Simulation summary

wurtzite aluminum nitride (P6_3mc, no. 186), Be-on-Al substitution complexed with a C-on-N substitution (BeAl–CN), charge +1, spin 1/2, about Cs symmetry, nucleus: Al with 4 N at 1.88 to 1.90 Å, 4.93 Å from the atom with the most spin, mean of 2 alike by PBEsol on HSE06 geometries (remark: this charge is never the stable one) => ²⁷Al C_Q 1.86 MHz, ∫(ρ↑ − ρ↓) dV over the atom's Voronoi cell 0.005 electrons
θ-aluminium oxide, Si-on-Al substitution complexed with a Si-on-Al substitution (SiAl–SiAl), charge -1, spin 1/2, on the Al site with 4 O at a mean 1.77 Å and the Al site with 6 O at a mean 1.93 Å, about Cs symmetry, nucleus: Al with 6 O at 1.82 to 2.05 Å, 4.78 Å from the atom with the most spin by r²SCAN on HSE06 geometries (remark: this charge is never the stable one) => ²⁷Al C_Q 4.83 MHz, ∫(ρ↑ − ρ↓) dV over the atom's Voronoi cell 0.008 electrons